Within PBE, trigonal In3GaAs2Sb2 [P3m1] (remark: doubtful: the cell and its end members may not have kept one structure) is found to have a ΔH_mix relative to Ga2AsSb (P3m1) and In2AsSb (P3m1) of -2.398 meV/atom.